GGA-PBEsol run on cobalt antimonide Co2Sb3 (R-3c) finished: bulk modulus = 120 GPa
vdW-DF2 run on intermetallic PtPd12Sn3 (P4/mmm) finished: calculated HOMO-LUMO energy gap ΔEHL = 0.000 eV
HSE06+D3 run on sodium tantalum bromide NaTaBr6 (C2/m), 2D sheet, layer number N = 1 finished: calculated VBM–CBM gap = 3.0 eV
BEEF-vdW run on Sc4SiTe3 (I4/mmm), Sb incorporated on the Si sublattice (Sb_Si), 1 out of 4 (remark: doubtful: it includes the strain energy of another functional's geometry) finished: substitution energy E_sub = -0.7 eV
HISS run on intermetallic WPt5Cu4 (110) surface (P4/mmm), d_slab = 3.9 Å (remark: doubtful: it includes the strain energy of another functional's geometry) finished: surface energy = 2.2 J/m^2
HSE06 hybrid DFT run on α-CV2 (110) surface, d_slab = 3.5 Å (remark: doubtful: it includes the strain energy of another functional's geometry) finished: surface energy = 2.9 J/m^2
HSE06 hybrid DFT run on intermetallic Ca2Au2Zn (100) surface (P4/mbm), d_slab = 11.0 Å (remark: doubtful: it includes the strain energy of another functional's geometry) finished: surface energy = 0.7 J/m^2
vdW-DF3-opt1 run on intermetallic CuBi, Sb incorporated on the Bi sublattice (Sb_Bi) (11-fold site) in a sheet, 1 out of 16 (remark: doubtful) finished: density of states N(E) averaged over approximately EF ± 0.4 eV = 0.344 states/eV per atom
r2SCAN meta-GGA run on barium iron tantalum oxide Ba3FeTa2O9 (P-3m1) finished: density of states N(E) averaged over approximately EF ± 0.4 eV = 0.172 states/eV per atom, spin polarization around the Fermi energy = -99.94 %, maximum local spin moment = 3.678 μ_B
HSE06 hybrid DFT run on intermetallic AgGa6Sn (P4/mmm), neutral Sn vacancy (V_Sn), 32-atom supercell, referenced to the pure elements (remark: doubtful: it includes the strain energy of another functional's geometry) finished: defect formation enthalpy ΔHf = 0.3 eV
MACE-MPA-0 (machine-learned potential) run on intermetallic BaPt2Al2 (100) surface (P4/nmm), d_slab = 6.6 Å finished: surface energy = 0.8 J/m^2
HSE06 hybrid DFT run on intermetallic MnFe2Ga (110) surface (Fm-3m), d_slab = 7.9 Å (remark: not the ground state) finished: net magnetization = 2.2 μB per atom
BEEF-vdW run on IrNi6Ag (Fmmm) finished: density of states N(E) averaged over approximately EF ± 0.4 eV = 1.432 states/eV per atom, spin polarization around the Fermi energy = -48.67 %, maximum local spin moment = 0.697 μ_B
HSE06 hybrid DFT run on titanium tin platinum sulfide TiSnPt2S8 (P2/m) finished: calculated HOMO-LUMO energy gap ΔEHL = 0.043 eV
HSE06+D3 run on GaAlIn4Te2Se4 (Cm) finished: average nearest-neighbor distance around Ga (CN = 4) = 2.581 Å, average nearest-neighbor distance around Al (CN = 4) = 2.651 Å
GGA-PBEsol run on L12 PdCu3 (Pm-3m), Lu substituting for Pd, 1 in 8 finished: density of states N(E) averaged over approximately EF ± 0.4 eV = 0.359 states/eV per atom